Calculations on 1T-zirconium diselenide (P-3m1) with optB86b-vdW yield a magnetic moment per atom of 0.0 μ_B/atom.